DFT results

TASK on r2SCAN geometries run on rhombohedral (R3m) InGaZnO4 in which 4% of the In is replaced by Ti ([Ti] = 4.9×10²⁰ cm⁻³), Ga/Zn layer-ordered crystal, periodic neutral dopants, pristine r2SCAN cell, no SOC (remark: the same calculation in HSE06 missed its lab check; dopant states pin the Fermi level, so the carrier count is an estimate) finished: calculated doping-induced band gap change between the host-like band edges = 0.003 eV
r2SCAN run on AlAs (F-43m) with Mg on 3.12% of the Al sites (6.8×10²⁰ cm⁻³), periodic array of neutral dopants, at the undoped r2SCAN lattice, no spin-orbit coupling (remark: the same calculation in HSE06 missed its lab check) finished: calculated doping-induced band gap change between the host-like band edges = -0.024 eV